compound	system	functional	remark	smallest bond length d(Ru–C) [angstrom]	distance from Ru to its farthest bonded C neighbor [angstrom]	vertical position with respect to the top non-H surface atom prior to adsorption [angstrom]
SiO2 (amorphous, 4.1 surface OH per nm²)	Ru atom (in a molecule with no bond to the surface; bonded to 10 C) of intact adsorbed (2,4-dimethylpentadienyl)(ethylcyclopentadienyl)ruthenium, adsorption density 0.69 nm⁻²	r²SCAN+rVV10	one small patch, and a learned potential made the glass; the surface is metastable, as it has a lower form	2.17	2.24	1.4
Ru(0001)-(2×2) with 0.25 ML of O in hcp sites	Ru atom (in C9H9O3Ru; bonded to 7 C) of the adsorbed product of the step Ru(dmbd)(CO)3 → C9H9O3Ru* + H* (Ru(dmbd)(CO)3 dissociates at a C-H bond of one of the diene's methyls; dmbd = 2,3-dimethylbutadiene), adsorption density 0.99 nm⁻²	r²SCAN+rVV10	the product may have lower forms	1.89	2.37	1.4